DFT results

* Sb2 Sn1 Ti6 (No. 189): r²SCAN+SOC formation energy -0.43 eV atom⁻¹
* Ba1 Cu1 Pt1 Zn1 (No. 160): HSE computed energy gap 0.00 eV
* Au1 Cu2 In1 (No. 123): optPBE-vdW computed energy gap 0.00 eV
* GaSbAs2 (R-3m): HSE V/N 21.4 Å³ per atom
* ordered Si0.875Ge0.125 (No. 215): HSE computed energy gap 1.00 eV
* La3FeBi (R3m), -2% biaxial strain in the (0001) plane: HSE12s+SOC computed energy gap 0.00 eV
* Ag1 Ga2 Li1 Te4 (No. 82): r²SCAN+SOC directionally averaged hole effective mass (harmonic mean) 0.250 m_0
* Cl1 Hg1 In1 (No. 216): vdW-DF2 V/N 37.7 Å³ per atom
* ordered SrCaMgSb0.5As0.5P (No. 8): GGA-PBEsol computed energy gap 0.75 eV
* As1 Bi1 Ga2 (No. 160): GGA-PBEsol bulk elastic modulus 51 GPa
* ordered Cd0.5Zn0.5Te (No. 156): optPBE-vdW formation energy -0.43 eV atom⁻¹
* ordered Zr0.5Ti0.5GeO4 (No. 71), pressure: 5 GPa: HSE V/N 10.2 Å³ per atom